compound & symmetry & functional & remark & calculated band gap [eV] \\
\hline
LiVMoS4 (lithium vanadium molybdenum sulfide) & Pmma & DFT-HSE06 & - & 1.34 \\
Cs4Mg3Cd3Te8 (cesium magnesium cadmium telluride) & I222 & DFT-HSE06 & - & 2.92 \\
CuAl5O9 (copper aluminum oxide) & P-3 & DFT-HSE06 & - & 2.83 \\
selenium dioxide & P41212 & G0W0 with spin-orbit coupling & - & 4.31 \\
Sr12Pd12Ag12Zn8Ga & Pm-3m & DFT-r2SCAN & - & 0.00 \\
Rb4GeO3(O2) & P-1 & DFT-HSE06 & - & 3.95 \\
BaLaCuSe3 (barium lanthanum copper selenide) & Pnma & DFT-r2SCAN & - & 1.17 \\
CaMgAlPN4 & Pc & DD-r2SCANH & - & 5.27 \\
TlLaThTiO6 & P4/nmm & DFT-r2SCAN & - & 2.13 \\
magnesium tetrafluoroborate & P-3m1 & DFT-HSE06 & - & 10.89 \\
LiSc2I2Br & I4/mmm & DFT-HSE06 & - & 1.34 \\
Ag31Cu(SO4)8Te8 & R3 & DFT-r2SCAN & - & 0.68 \\
BaSr3N2Br2 & R-3m & DFT-r2SCAN & - & 1.78 \\
BaBeH2F2 & Pnma & G0W0 with spin-orbit coupling & - & 7.31 \\
BiZnCl4 (bismuth zinc chloride) & P4/nnc & DFT-HSE06 & - & 3.68 \\
SmPaO4 & Fd-3m & DFT-HSE06 & 4f levels left out & 4.48 \\